crystal	system	functional	remark	O 1s XPS binding energy shift (initial-state approximation) referenced to the mean of all O sites in the defect-free film [eV]	initial-state O 1s core-level binding energy shift relative to the same atom in the defect-free structure [eV]
low-density amorphous InGaZnO₄ (5.24 g/cm³)	O atom (bonded to 3 In and 1 Zn; 3.33 Å from the defect) at an O vacancy (charge 0; the missing O was bonded to 2 In and 1 Ga; nearest metals In at 2.4 Å, In at 2.5 Å, Ga at 3.1 Å, Ga at 3.4 Å and In at 3.5 Å)	DFT (r2SCAN)	not checked against measurements; a learned potential made the glass; with the core hole its sign may differ	0.59	0.13
amorphous In-Ga-Zn-O (In:Ga:Zn = 2:2:1)	O atom (bonded to 1 In, 2 Ga and 1 Zn; to 1 In and 2 Ga without the defect; 3.47 Å from the defect) at interstitial H (charge +1; as a hydroxyl; nearest metals Ga at 2.4 Å, In at 2.5 Å, Ga at 2.5 Å, Zn at 2.6 Å and Ga at 2.9 Å)	DFT (r2SCAN)	not checked against measurements; a learned potential made the glass; without the cell's charged background, about 0.2 eV higher per unit of positive charge; with the core hole its sign may differ	0.50	0.62
amorphous In-Ga oxide (In:Ga = 3:1)	O atom (bonded to 3 In; 2.81 Å from the defect) at interstitial H (charge -1; as H on metal; nearest metals In at 1.8 Å, In at 1.9 Å, Ga at 2.8 Å, Ga at 3.2 Å and In at 3.5 Å)	DFT (r2SCAN)	not checked against measurements; a learned potential made the glass; usually not the lowest form at this charge; without the cell's charged background, about 0.2 eV higher per unit of positive charge; with the core hole its sign may differ	-0.70	-0.40
glassy Ga₂O₃	O atom (bonded to 3 Ga; 2.89 Å from the defect) at an O vacancy holding one H (charge +1; as H on metal; the missing O was bonded to 3 Ga; nearest metals Ga at 1.7 Å, Ga at 2.5 Å, Ga at 2.6 Å, Ga at 3.6 Å and Ga at 3.6 Å)	DFT (r2SCAN)	not checked against measurements; a learned potential made the glass; includes a lasting rearrangement of the glass; without the cell's charged background, about 0.2 eV higher per unit of positive charge; with the core hole its sign may differ	0.59	-0.24